Calculated properties

We ran r2SCAN on the (110) surface of CdInAsS (space group Pca21) and found that its surface formation energy is 0.46 J m-2.
We ran r2SCAN+rVV10 on an InZr3(110) slab (space group P4/mmm) and found that its vacuum work function is 4.04 eV.
We ran r2SCAN+rVV10 on Bi4Mg5Sr (space group P-3m1) and found that its bulk elastic modulus is 40 GPa.
We ran HSE06 on MgCaGeO4 (space group Pnma) and found that its κ_ph(300 K) along a from HSE06 Boltzmann transport calculations is 4.53 W m⁻¹ K⁻¹, its lattice thermal conductivity along the b axis at 300 K from the Boltzmann transport equation with HSE06 is 6.52 W m⁻¹ K⁻¹, its HSE06 lattice thermal conductivity κ_lat in the c direction at 300 K from the phonon Boltzmann equation is 6.98 W m⁻¹ K⁻¹, its thermal-conductivity-weighted median phonon mean free path at 300 K from HSE06 BTE calculations is 37.3 nm, its isotopically pure mean κ_L at 300 K (HSE06, BTE) is 6.10 W m⁻¹ K⁻¹ and its relative weight of the four-phonon channel in the scattering of phonons that carry heat, from HSE06-based Boltzmann transport at 300 K is 3.4 %.
We ran r2SCAN on a brannerite-type magnesium metavanadate(20-1) slab (space group C2/m) and found that its surface formation energy is 0.81 J m-2.
When Al3Se4 (space group P-43m) is calculated with PBEsol, the volume is 23.9 Å³ per atom.
When SrTe3O8 (space group C2/c) is calculated with r2SCAN, the lattice thermal conductivity along the a axis at 300 K from the Boltzmann transport equation with r2SCAN is 3.69 W m⁻¹ K⁻¹, the phonon thermal conductivity along b at 300 K from r²SCAN Boltzmann transport calculations is 3.13 W m⁻¹ K⁻¹, the κ_ph ∥ c (300 K, BTE, r2SCAN) is 6.01 W m⁻¹ K⁻¹, the phonon mean free path at 50% cumulative lattice thermal conductivity at 300 K (BTE, r2SCAN) is 43.0 nm, the isotopically pure average lattice thermal conductivity at 300 K (r2SCAN, BTE) is 4.48 W m⁻¹ K⁻¹ and the four-phonon contribution to the total scattering rate of heat-carrying phonons at 300 K (BTE, r2SCAN) is 4.3 %.
We ran r2SCAN+rVV10, for the best-conducting or the mean polarisation on Ga3S (space group R-3m) and found that its energy ħω_pl of the lowest plasma resonance (highest-conductivity or mean polarisation) is 15.36 eV.
We ran r2SCAN on cubic Laves phase lanthanum dialuminide (space group Fd-3m) and found that its magnetic moment is 0.00 μB per atom.
We ran r2SCAN on GaCdNd (space group P63mc) and found that its volume is 24.1 Å³ per atom.
When AsIO5 (space group Cc) (gap: HSE06, wavelength: 589, thickness: 500) is calculated with r2SCAN, the calculated Kane parameter E_p for the transition across the lowest direct bandgap is 0.78 eV.
When NiCoSr2Ge2N (space group Cm) is calculated with r2SCAN, the calculated electronic band gap is 0.00 eV.